DFT results

crystal; space group; system; method; remark; vacancy–B distance (4 nearest B atoms) [angstrom]
c-boron nitride; -; vacancy on the N sublattice, net charge +3 e; DFT-r2SCAN; "a lower structure may have been missed; this charge state may not be the stable one"; 1.92
cubic BAs; F-43m; vacancy on As's site, charge +1; DFT-PBEsol; "from a small supercell, whose images affect the defect strongly; a lower structure may have been missed; this charge state may not be the stable one"; 2.21
cubic boron phosphide; -; vacancy on the P sublattice, net charge +1 e; DFT-HSE06; "from a small supercell, whose images affect the defect strongly; a lower structure may have been missed; this charge state may not be the stable one"; 2.10